{"formula": "amorphous indium zinc oxide with an atomic In:Zn ratio of 1:5", "case": "O atom (neighbours Zn at 1.93 Å (which has 4 O), Zn at 2.00 Å (4 O), In at 2.10 Å (5 O), Zn at 2.16 Å (5 O); 2.53 Å from the defect) at an O vacancy (charge +2; the missing O was bonded to 3 In and 2 Zn; nearest metals In at 2.5 Å, In at 2.5 Å, Zn at 2.5 Å, In at 2.6 Å and Zn at 2.7 Å)", "xc": "LAK with a full core hole on r2SCAN geometries", "remark": "such values missed their lab check; a learned potential made the glass", "O K-edge NEXAFS onset shift referenced to the same atom without the defect [eV]": -0.51, "shift in the center of gravity of the O K-edge absorption relative to the same atom without the defect [eV]": -0.22}
{"formula": "amorphous phase of In-Ga-Zn-O with 2:3:1 cation stoichiometry", "case": "O atom (of a hydroxyl; neighbours In at 2.20 Å (which has 6 O), In at 2.22 Å (6 O); H at 0.974 Å; 0.97 Å from the defect) at interstitial H (charge +1; as a hydroxyl; nearest metals Ga at 2.6 Å, In at 2.7 Å, In at 2.7 Å, Zn at 3.2 Å and Ga at 3.2 Å)", "xc": "LAK with a full core hole on r2SCAN geometries", "remark": "such values missed their lab check; a learned potential made the glass; includes a lasting rearrangement of the glass", "O K-edge NEXAFS onset shift referenced to the same atom without the defect [eV]": 1.66, "shift in the center of gravity of the O K-edge absorption relative to the same atom without the defect [eV]": 0.73}